DFT results

r2SCAN predicts that Ti2SnO (P63/mmc) has a N(E) within ~0.2 eV of E_F of 0.600 states/eV per atom.